First-principles data

[r2SCAN ΔSCF on HSE06 geometries] Al2O3 on As-terminated In0.5Ga0.5As(001), added O atom (bonded to 1 H at 0.99 Å, 1 Ga at 1.95 Å and 1 In at 2.25 Å; 4.9 Å into the In0.5Ga0.5As from the interface) at O on As's site with added H (charge 0; 4.4 Å into the In0.5Ga0.5As from the interface) in a stack (remark: atoms' shifts narrowly missed their lab check; one small model of the interface; the alloy is an ordered stand-in; includes this model's interface dipole): O 1s binding energy shift relative to the average inside the defect-free amorphous Al2O3 = -1.53 eV
[RPBE on rescaled rev-vdW-DF2 geometries] Ge in place of one Ru atom 0.7 Å below the Ru(10-10) surface, Ge relaxes off the site (remark: the same calculation in rev-vdW-DF2 missed its lab check on pure metals): substitution energy of Ge for Ru relative to bulk Ge and bulk Ru = -1.19 eV, segregation energy E_seg with respect to the same type of site at a depth of 4.6 Å (negative if this site is favoured) = -1.49 eV